{"compound": "tetragonal magnesium germanium diphosphide", "space_group": "I-42d", "system": "anion: P", "method": "optB86b-vdW", "energy of hydrolysis to PH3 [eV per H₂O]": -1.88}